1. ordered In0.5Al0.5N (100) surface (Pna2_1, #33), 8.6 Å thick film: TASK E_vac − E_VBM 5.2 eV
2. orthorhombic CsPbCl3 (Pnma): AM05 (remark: doubtful: it includes the strain energy of another functional's geometry) ΔE_f -1.5 eV/atom